First-principles data

Compound, Case, Functional, Result
gas-phase reaction SiH3(NiPr2) + HF → SiH3F + HNiPr2, -, PBE0-D3(BJ), size of the imaginary frequency along the reaction coordinate at the transition state 412 cm-1; breaking F-H bond length in the transition state 1.280 angstrom; breaking Si-N bond length in the transition state 1.842 angstrom; transition-state N-H bond length (bond being formed) 1.153 angstrom; transition-state Si-F bond length (bond being formed) 2.280 angstrom
the gas-phase reaction SiMe3(iBu) → SiHMe3 + Me2C=CH2, -, PBE0-D3(BJ), size of the imaginary frequency along the reaction coordinate at the transition state 644 cm-1; breaking C-H bond length in the transition state 1.777 angstrom; breaking Si-C bond length in the transition state 2.258 angstrom; transition-state Si-H bond length (bond being formed) 1.630 angstrom
gas-phase reaction GaMe2(NHiPr) → GaHMe2 + HN=CMe2, -, PBE0-D3(BJ), size of the imaginary frequency along the reaction coordinate at the transition state 601 cm-1; breaking C-H bond length in the transition state 1.705 angstrom; breaking Ga-N bond length in the transition state 2.064 angstrom; transition-state Ga-H bond length (bond being formed) 1.695 angstrom
gas-phase reaction Li(NEt2) → LiH + EtN=CHMe, -, PBE0-D3(BJ), size of the imaginary frequency along the reaction coordinate at the transition state 224 cm-1; breaking C-H bond length in the transition state 2.354 angstrom; breaking Li-N bond length in the transition state 1.938 angstrom; transition-state Li-H bond length (bond being formed) 1.639 angstrom
gas-phase reaction Ge(hfac)2 + H2O → Ge(OH)(hfac) + Hhfac, hfac: hexafluoroacetylacetonato, PBE0-D3(BJ), size of the imaginary frequency along the reaction coordinate at the transition state 433 cm-1; breaking O-H bond length in the transition state 1.222 angstrom; breaking Ge-O bond length in the transition state 3.640 angstrom; transition-state O-H bond length (bond being formed) 1.166 angstrom; transition-state Ge-O bond length (bond being formed) 1.905 angstrom
gas-phase reaction Zn(OMe)2 + HF → ZnF(OMe) + MeOH, -, PBE0-D3(BJ), size of the imaginary frequency along the reaction coordinate at the transition state 324 cm-1; breaking F-H bond length in the transition state 1.104 angstrom; breaking Zn-O bond length in the transition state 1.865 angstrom; transition-state O-H bond length (bond being formed) 1.256 angstrom; transition-state Zn-F bond length (bond being formed) 2.134 angstrom
gas-phase reaction HfH4 + H2O → HfH3(OH) + H2, -, PBE0-D3(BJ), size of the imaginary frequency along the reaction coordinate at the transition state 964 cm-1; breaking O-H bond length in the transition state 1.148 angstrom; breaking Hf-H bond length in the transition state 1.977 angstrom; internuclear distance of the partially formed H-H bond in the activated complex 1.129 angstrom; transition-state Hf-O bond length (bond being formed) 2.144 angstrom
the gas-phase reaction MoO(OiPr)4 → Mo(O)H(OiPr)3 + Me2CO, -, ωB97M-V, size of the imaginary frequency along the reaction coordinate at the transition state 238 cm-1; breaking C-H bond length in the transition state 1.860 angstrom; breaking Mo-O bond length in the transition state 2.247 angstrom; transition-state Mo-H bond length (bond being formed) 1.745 angstrom